Simulation summary

We ran HSE06 ΔSCF on r2SCAN+rVV10 geometries on a C atom (in C4F6; bonded to 2 F and C) of reacted hexafluorobutadiene (inserted into a surface Si-O bond) on SiO2 (amorphous, dried, strained and exposed Si, free OH: 1.4/nm²) (surface coverage 0.69 nm⁻²) (remark: not checked against measurements; one small patch, and a learned potential made the glass; the surface is metastable, as it has a lower form; other products may be lower) and found that its C 1s binding energy shift relative to C bonded to 2 F and C in gas-phase C4F6 is -0.63 eV.